Calculated properties

Within r2SCAN+rVV10 and r2SCAN, C4H8ClLiO2 [P212121] is found to have a position of the strongest Raman peak of 3006 cm⁻¹, an integrated intensity of the strongest Raman line as a percentage of the total of 14, a scattering efficiency of the most intense Raman band of 56 ×10⁻⁹ per cm per sr, a Raman efficiency summed over all modes of 400 ×10⁻⁹ per cm per sr and an average electronic permittivity εel of 2.39.
ε-gallium(II) telluride [P6̄m2] was studied in r2SCAN+rVV10 and r2SCAN, where its position of the strongest Raman peak equals 103 cm⁻¹, its integrated intensity of the strongest Raman line as a percentage of the total equals 93, its scattering efficiency of the most intense Raman band equals 10000 ×10⁻⁹ per cm per sr, its Raman efficiency summed over all modes equals 11000 ×10⁻⁹ per cm per sr and its average electronic permittivity εel equals 8.55. In experiments on GaTe (C2/m), the electronic permittivity is 6.2.
Within r²SCAN, CaSnB₂O₆ [R3̄] is found to have a position of the strongest Raman peak of 445 cm⁻¹, an integrated intensity of the strongest Raman line as a percentage of the total of 67, a scattering efficiency of the most intense Raman band of 110 ×10⁻⁹ per cm per sr, a Raman efficiency summed over all modes of 170 ×10⁻⁹ per cm per sr and an average electronic permittivity εel of 3.09.
NbInSr₂O₆ [P2₁/c] was studied in r²SCAN, where its position of the strongest Raman peak equals 253 cm⁻¹, its integrated intensity of the strongest Raman line as a percentage of the total equals 16, its scattering efficiency of the most intense Raman band equals 45 ×10⁻⁹ per cm per sr, its Raman efficiency summed over all modes equals 270 ×10⁻⁹ per cm per sr and its average electronic permittivity εel equals 4.33.
ZnCaSrSbAs [Cmc2₁] was studied in r2SCAN+rVV10 and r2SCAN, where its position of the strongest Raman peak equals 67 cm⁻¹, its integrated intensity of the strongest Raman line as a percentage of the total equals 19, its scattering efficiency of the most intense Raman band equals 790 ×10⁻⁹ per cm per sr, its Raman efficiency summed over all modes equals 4100 ×10⁻⁹ per cm per sr and its average electronic permittivity εel equals 9.70.
BiNa₃O₃ [I4̄3m] was studied in r²SCAN, where its position of the strongest Raman peak equals 630 cm⁻¹, its integrated intensity of the strongest Raman line as a percentage of the total equals 45, its scattering efficiency of the most intense Raman band equals 300 ×10⁻⁹ per cm per sr, its Raman efficiency summed over all modes equals 650 ×10⁻⁹ per cm per sr and its average electronic permittivity εel equals 3.33.
Within r²SCAN, Ga₄CaO₇ [Pmn2₁] is found to have a position of the strongest Raman peak of 200 cm⁻¹, an integrated intensity of the strongest Raman line as a percentage of the total of 15, a scattering efficiency of the most intense Raman band of 49 ×10⁻⁹ per cm per sr, a Raman efficiency summed over all modes of 330 ×10⁻⁹ per cm per sr and an average electronic permittivity εel of 3.09.
LaSi3N5 [P212121] was studied in r²SCAN, where its position of the strongest Raman peak equals 107 cm⁻¹, its integrated intensity of the strongest Raman line as a percentage of the total equals 15, its scattering efficiency of the most intense Raman band equals 48 ×10⁻⁹ per cm per sr, its Raman efficiency summed over all modes equals 330 ×10⁻⁹ per cm per sr and its average electronic permittivity εel equals 4.98.
ZnMg₂As₂ [P3m1] was studied in r²SCAN, where its position of the strongest Raman peak equals 172 cm⁻¹, its integrated intensity of the strongest Raman line as a percentage of the total equals 55, its scattering efficiency of the most intense Raman band equals 3500 ×10⁻⁹ per cm per sr, its Raman efficiency summed over all modes equals 6300 ×10⁻⁹ per cm per sr and its average electronic permittivity εel equals 10.83.
Within r²SCAN, LaSb3O9 [Cmcm] is found to have a position of the strongest Raman peak of 269 cm⁻¹, an integrated intensity of the strongest Raman line as a percentage of the total of 25, a scattering efficiency of the most intense Raman band of 130 ×10⁻⁹ per cm per sr, a Raman efficiency summed over all modes of 530 ×10⁻⁹ per cm per sr and an average electronic permittivity εel of 3.92.
CdP₂ (cadmium diphosphide) [I4₁22] was studied in r²SCAN, where its position of the strongest Raman peak equals 398 cm⁻¹, its integrated intensity of the strongest Raman line as a percentage of the total equals 36, its scattering efficiency of the most intense Raman band equals 1500 ×10⁻⁹ per cm per sr, its Raman efficiency summed over all modes equals 4100 ×10⁻⁹ per cm per sr and its average electronic permittivity εel equals 9.92. When CdP2 (tetragonal) is measured, the electronic permittivity is 7.7 (single crystal, along c, 300 K, infrared reflectivity oscillator fit).
Within r²SCAN, AlAgSeS [I2₁2₁2₁] is found to have a position of the strongest Raman peak of 266 cm⁻¹, an integrated intensity of the strongest Raman line as a percentage of the total of 33, a scattering efficiency of the most intense Raman band of 480 ×10⁻⁹ per cm per sr, a Raman efficiency summed over all modes of 1500 ×10⁻⁹ per cm per sr and an average electronic permittivity εel of 5.69.
SbP₅ [Cm] was studied in r2SCAN+rVV10 and r2SCAN, where its position of the strongest Raman peak equals 275 cm⁻¹, its integrated intensity of the strongest Raman line as a percentage of the total equals 45, its scattering efficiency of the most intense Raman band equals 120000 ×10⁻⁹ per cm per sr, its Raman efficiency summed over all modes equals 260000 ×10⁻⁹ per cm per sr and its average electronic permittivity εel equals 12.06.
double perovskite tricalcium tellurate was studied in r²SCAN, where its position of the strongest Raman peak equals 721 cm⁻¹, its integrated intensity of the strongest Raman line as a percentage of the total equals 55, its scattering efficiency of the most intense Raman band equals 180 ×10⁻⁹ per cm per sr, its Raman efficiency summed over all modes equals 330 ×10⁻⁹ per cm per sr and its average electronic permittivity εel equals 3.43.
Within r²SCAN, dolomite calcium magnesium dicarbonate is found to have a position of the strongest Raman peak of 1105 cm⁻¹, an integrated intensity of the strongest Raman line as a percentage of the total of 43, a scattering efficiency of the most intense Raman band of 38 ×10⁻⁹ per cm per sr, a Raman efficiency summed over all modes of 88 ×10⁻⁹ per cm per sr and an average electronic permittivity εel of 2.66.
SrLiB₃S₆ [Cc] was studied in r²SCAN, where its position of the strongest Raman peak equals 324 cm⁻¹, its integrated intensity of the strongest Raman line as a percentage of the total equals 12, its scattering efficiency of the most intense Raman band equals 130 ×10⁻⁹ per cm per sr, its Raman efficiency summed over all modes equals 1100 ×10⁻⁹ per cm per sr and its average electronic permittivity εel equals 4.07.
PbAg₂GeS₄ [Ama2] was studied in r²SCAN, where its position of the strongest Raman peak equals 352 cm⁻¹, its integrated intensity of the strongest Raman line as a percentage of the total equals 25, its scattering efficiency of the most intense Raman band equals 2200 ×10⁻⁹ per cm per sr, its Raman efficiency summed over all modes equals 8800 ×10⁻⁹ per cm per sr and its average electronic permittivity εel equals 7.71.
Within r²SCAN, InLa₃S₆ [P2₁2₁2] is found to have a position of the strongest Raman peak of 349 cm⁻¹, an integrated intensity of the strongest Raman line as a percentage of the total of 22, a scattering efficiency of the most intense Raman band of 540 ×10⁻⁹ per cm per sr, a Raman efficiency summed over all modes of 2500 ×10⁻⁹ per cm per sr and an average electronic permittivity εel of 6.97.
Within r2SCAN+rVV10 and r2SCAN, CaMg2Sb2 [P-3m1] is found to have a position of the strongest Raman peak of 124 cm⁻¹, an integrated intensity of the strongest Raman line as a percentage of the total of 44, a scattering efficiency of the most intense Raman band of 1600 ×10⁻⁹ per cm per sr, a Raman efficiency summed over all modes of 3700 ×10⁻⁹ per cm per sr and an average electronic permittivity εel of 8.91.
Within r²SCAN, columbite-type magnesium metaniobate is found to have a position of the strongest Raman peak of 904 cm⁻¹, an integrated intensity of the strongest Raman line as a percentage of the total of 24, a scattering efficiency of the most intense Raman band of 370 ×10⁻⁹ per cm per sr, a Raman efficiency summed over all modes of 1600 ×10⁻⁹ per cm per sr and an average electronic permittivity εel of 4.56.
β-barium fluorozirconate was studied in r²SCAN, where its position of the strongest Raman peak equals 555 cm⁻¹, its integrated intensity of the strongest Raman line as a percentage of the total equals 40, its scattering efficiency of the most intense Raman band equals 30 ×10⁻⁹ per cm per sr, its Raman efficiency summed over all modes equals 75 ×10⁻⁹ per cm per sr and its average electronic permittivity εel equals 2.45.
ZnAlON [Pmc21] was studied in r²SCAN, where its position of the strongest Raman peak equals 368 cm⁻¹, its integrated intensity of the strongest Raman line as a percentage of the total equals 23, its scattering efficiency of the most intense Raman band equals 31 ×10⁻⁹ per cm per sr, its Raman efficiency summed over all modes equals 130 ×10⁻⁹ per cm per sr and its average electronic permittivity εel equals 4.17.
Sn₃SrSe₄ [Pm] was studied in r2SCAN+rVV10 and r2SCAN, where its position of the strongest Raman peak equals 117 cm⁻¹, its integrated intensity of the strongest Raman line as a percentage of the total equals 22, its scattering efficiency of the most intense Raman band equals 41000 ×10⁻⁹ per cm per sr, its Raman efficiency summed over all modes equals 190000 ×10⁻⁹ per cm per sr and its average electronic permittivity εel equals 13.34.
Within r²SCAN, Zr₃Lu₄O₁₂ [P1̄] is found to have a position of the strongest Raman peak of 680 cm⁻¹, an integrated intensity of the strongest Raman line as a percentage of the total of 13, a scattering efficiency of the most intense Raman band of 55 ×10⁻⁹ per cm per sr, a Raman efficiency summed over all modes of 430 ×10⁻⁹ per cm per sr and an average electronic permittivity εel of 4.30.